Calculated properties

With HISS, we obtain for an unsaturated Ga bond with As_2O back-bonds near the interface of Al2O3 on cation-terminated In0.5Ga0.5As(001) (0.5 Å into the In0.5Ga0.5As from interface 2, the lower cation-terminated (001) face of In0.5Ga0.5As against Al2O3, total charge 0, reaction: Ga• + NH3 → Ga-NH2 + H) (remark: one path at one site in one model; the dangling bond's spin starts on another atom; the released atom ends up bonded, not free; not checked against measurements) an energy change from the isolated neutral dangling bond and gaseous NH3 to the initial state of -0.83 eV.
Calculations on a Si dangling bond (backed by two O and one Si) near the interface of SiO2 on Si(110) (1.4 Å into the amorphous SiO2 from interface 1, total charge 0, reaction: Si• + NH3 → Si-NH2 + H) with HISS (remark: one path at one site in one model; the released atom ends up bonded, not free; an end point may not be fully relaxed; not checked against measurements) yield an energy change from the isolated neutral dangling bond and gaseous NH3 to the initial state of 0.39 eV.